| crystal | symmetry | system | theory | remark | result |
|---|---|---|---|---|---|
| NiAl(110)/Cl/NiAl(110) sandwich (CsCl-type NiAl, 12.1 Cl atoms per nm²) | - | listed in order from bottom to top, close-packed rows aligned in plane | RPBE | the same calculation in r2SCAN missed its lab check; an idealized interface; the parted faces rebuild; a small or negative work is unsure; a lower structure may exist | lowest work of separation over all cuts -0.14 J m-2 |
| zinc sulfide (ZnS) | F4̄3m | (111) ISF, n-type, carrier concentration 2×10²⁰ cm⁻³ | DFT-r2SCAN | - | dilatation normal to the fault plane 0.019 angstrom |